r2SCAN predicts that a lithium atom occupying a zinc lattice site in orthorhombic Al$_{3}$ZnSc$_{2}$ (Pmm2, no. 25) (x_Li = 12.5%) has a density of states within about 0.4 eV of the Fermi energy of 0.465 states/eV per atom. r2SCAN gives Co substituting for Ni in SrNiO3 (Pm-3m) (1 in 8) (remark: doubtful) a density of states within about 0.4 eV of the Fermi energy of 0.751 states/eV per atom, a spin polarization near E$_{F}$ of 9.76 %, a net spin magnetisation per cell of 5.418 μB and a maximum site-projected spin moment of 2.695 μB.